Simulation summary

With r2SCAN, we obtain for the nearest metal to an H on metal at interstitial H (charge -1) in InGaZnO4 in the amorphous state (remark: such values missed their lab check; a learned potential made the glass; some sites aren't minima in HSE06; some sites include a lasting rearrangement of the glass; most sites probably have a lower form) an average magnitude of C_Q(⁷¹Ga) over 17 such Ga sites of 19.5 MHz, a smallest magnitude of the ⁷¹Ga quadrupole coupling constant C_Q over 17 sites where the metal is Ga of 6.5 MHz, a maximum absolute ⁷¹Ga quadrupolar coupling constant C_Q among 17 sites where that atom is Ga of 36.7 MHz, a 1σ spread in the absolute ⁷¹Ga quadrupole coupling constant C_Q across 17 sites where the atom is Ga of 9.3 MHz, a size of the quadrupole coupling C_Q of ⁷¹Ga (mean over the 8 sites where it's bonded to 3 O and 1 H) of 19.6 MHz and a size of the quadrupole coupling C_Q of ⁷¹Ga (mean over the 7 sites where it's bonded to 4 O and 1 H) of 22.4 MHz.
With ωB97M-V//ωB97X-D3(BJ), we obtain for the gas-phase dissociation SnCl2(thf)⁻ (in loosely held pieces) → SnCl(thf) + Cl⁻ (thf: tetrahydrofuran) (remark: not checked against measurements) a fragmentation energy at 0 K of 1.61 eV.
Calculations on an O atom (bonded to 2 In and 2 Zn at 1.98 to 2.15 Å) in amorphous In-Ga-Zn oxide (In:Ga:Zn = 2:1:1) (defect-free, quenched sample 2) with r²SCAN with semicore states (remark: such values missed their lab check; a learned potential made the glass) yield a ¹⁷O quadrupolar coupling constant C_Q of -1.41 MHz.
With r²SCAN-D4//ωB97X-D3(BJ), we obtain for the dissociation of SiFClI2 into SiClI2 and F in the gas phase (remark: not checked against measurements) a bond dissociation energy (BDE) at 0 K of 6.12 eV.
Calculations on a Ga atom (neighbours O at 1.82, 1.82, 1.85 and 1.88 Å; nearest metal In at 2.81 Å) in amorphous In-Ga-Zn oxide (In:Ga:Zn = 3:1:2) (defect-free, quenched sample 2) with LAK ΔSCF on r²SCAN geometries (remark: not checked against measurements; a learned potential made the glass) yield a ΔE_B(Ga 2p) with respect to the pristine-film Ga average of 0.11 eV.
Calculations on Sn on Si's site in 4H-SiC (P63mc) (4H polytype, hexagonal (h) Si site, neutral, 1e20 defects/cm³) with PBEsol (partly with r²SCAN force constants) + T-matrix and Boltzmann transport (remark: the same calculation in r2SCAN missed its lab check; from a small supercell, whose images affect the defect strongly) yield a mode-averaged phonon scattering rate at 2 THz due solely to defect-induced mass disorder of 1.1 ns⁻¹, a mode-averaged phonon scattering rate at 3 THz due solely to defect-induced mass disorder of 9.4 ns⁻¹, a mode-averaged phonon scattering rate at 4 THz due solely to defect-induced mass disorder of 75 ns⁻¹, a mode-averaged phonon scattering rate at 6 THz due solely to defect-induced mass disorder of 250 ns⁻¹, a mode-averaged phonon scattering rate at 8 THz due solely to defect-induced mass disorder of 70 ns⁻¹ and a mode-averaged phonon scattering rate at 12 THz due solely to defect-induced mass disorder of 62 ns⁻¹.
With ωB97X-D3(BJ), we obtain for the gas-phase ligand exchange GaF3 + SiH2Cl2 → GaClF2 + SiH2ClF a r(Ga–F) of the reacting bond in the first reactant of 1.73 Å, a Mayer bond order (MBO) of the reactive Ga–F bond in the first reactant of 1.06, a Hirshfeld stockholder charge of the first reactant's gallium atom of 0.83 e, a separation between the Si and Cl atoms of the second reactant's reacting bond of 2.04 Å, a MBO of the reacting Si–Cl bond in reactant 2 of 1.18 and a Hirshfeld charge of the silicon atom in the second reactant of 0.35 e.
Calculations on a Hf atom (bonded to 4 I, and to 2 N of the surface) of intact adsorbed HfI4 on amorphous Si3N4 with 4.3 NH2 and 4.3 NH per nm² (coverage 0.86 per nm²) with PBEsol ΔSCF on r²SCAN+rVV10 geometries (remark: its lab check passed, but had no case like this; one small patch, and a learned potential made the glass; the surface is metastable, as it has a lower form; its calibration, in a metal, may not carry over; at best metastable, as a reacted form is lower; less sure, as electrons probably drifted into a level that the hole pulls down; less sure for a transition metal in a compound) yield a Hf 4f7/2 core-electron binding energy (CEBE) from the adsorbate-free substrate's vacuum level on a scale anchored to one measured line of 20.52 eV.
With r²SCAN + Boltzmann transport with electron-phonon scattering, we obtain for FeB-type HfSi (Pnma) (axes b < c < a) (remark: this method missed its lab check on Hall coefficients for a constant mean free path) an ordinary R_H at 295 K (H ∥ a, low-field limit, negative if electron-like) of -15.7 ×10⁻¹⁰ m³/C, a weak-field ordinary Hall coefficient at 295 K with the magnetic field along the b axis of -28.2 ×10⁻¹⁰ m³/C, a normal Hall coefficient at 295 K in a weak magnetic field parallel to c (negative for n-type conduction) of -7.16 ×10⁻¹⁰ m³/C, an orientationally averaged weak-field ordinary Hall coefficient at 295 K of -17.0 ×10⁻¹⁰ m³/C and a phonon-limited μ_H at 295 K (from directional averages) of 96 cm² V⁻¹ s⁻¹.
Calculations on a free-standing α-Al2O3(11-20) slab (corundum, R-3c) with 10 cation layers (bare slab, Miller indices for a 4.8 × 4.8 × 13.0 Å cell) with r²SCAN+rVV10 (remark: not checked against measurements) yield a cation sublattice layer spacing L1–L2 (L1 at the surface, both faces averaged) of 2.357 Å, a cation sublattice layer spacing L2–L3 (L1 at the surface, both faces averaged) of 2.379 Å, a cation sublattice layer spacing L3–L4 (L1 at the surface, both faces averaged) of 2.373 Å, a cation sublattice layer spacing L4–L5 (L1 at the surface, both faces averaged) of 2.372 Å and a cation sublattice layer spacing L5–L6 (L1 at the surface, both faces averaged) of 2.372 Å.
Calculations on gaseous IrI⁻ (quartet, anion of: iridium monoiodide) with ωB97X-D3(BJ) (remark: a ground state's spin is unsure) yield an Ir–I interatomic distance of 2.640 Å.
With ωB97X-D3(BJ), we obtain for gaseous Ir(acac)(C2H4) (name: (acetylacetonato)(ethylene)iridium) a Hirshfeld partial charge on iridium of 0.18 e, a Hirshfeld charge on the acac ligand of -0.07 e and a Hirshfeld charge on the C2H4 ligand of -0.11 e.
Calculations on the transition state of the gas-phase reaction CoCp(CO) + Si(OH)(OSiH3)3 → CoH(OSi(OSiH3)3)Cp(CO) (triplet path; second reactant: a molecular model of a lone silanol; surface modeled: silica) with ωB97X-D3(BJ) yield a breaking H–O bond length of 1.56 Å, a Mayer bond index of the breaking H···O bond of 0.13, a r(Co–H) for the bond being formed of 1.47 Å, a Mayer bond order of the developing cobalt–hydrogen bond of 0.66, a r(Co–O) for the bond being formed of 1.96 Å and a Mayer bond order of the developing cobalt–oxygen bond of 0.56.
Calculations on a single gas-phase pair of neutral Cl and Cd atoms (lowest electronic state found, classical scattering, repulsive part of the potential, Cl projectile on a stationary Cd target, lab-frame energy) with scalar-relativistic r²SCAN (remark: not checked against measurements) yield a −(1/N)(dE/dx)_n at E = 132 eV of 193 eV Å², a −(1/N)(dE/dx)_n at E = 395 eV of 351 eV Å² and a −(1/N)(dE/dx)_n at E = 1315 eV of 628 eV Å².
With r2SCAN, we obtain for heavily phosphorus-doped 4H-SiC (P6_3mc) with 1.56% silicon-site substitution (7.6×10²⁰ cm⁻³) (neutral dopants periodically arranged on quasi-cubic sites (4 C neighbors, symmetry 3m), undoped lattice constants from r2SCAN, SOC omitted) (remark: the same calculation in HSE06 missed its lab check; another form is close in energy, and other methods may prefer it) an optical effective mass m*_opt from rigidly filling the undoped host's conduction band with as many electrons of 0.420 m0 and an unscreened ħω_p (undoped host, rigid bands, same electron concentration) of 1.57 eV.
With PBE0-D3(BJ)//ωB97X-D3(BJ), we obtain for the gas-phase dissociative electron attachment e⁻ + TaCl3(OEt) → TaCl2(OEt)⁻ + Cl (remark: not checked against measurements) a thermochemical onset at 0 K of 3.64 eV.